Computed values

Task: estimate the r2SCAN result for Mn diffusion along the Σ9 (111)/(-1-15)[1-10] asymmetric tilt grain boundary in fcc Cu (remark: this method missed its lab check; metastable, as the host can rebuild around the defect).
Answer: energy of the pair of substitutional Mn and a vacancy on Cu sites above the most stable state of Mn there 0.73 eV and energy of the Mn interstitial or interstitialcy above the most stable state of Mn there 1.06 eV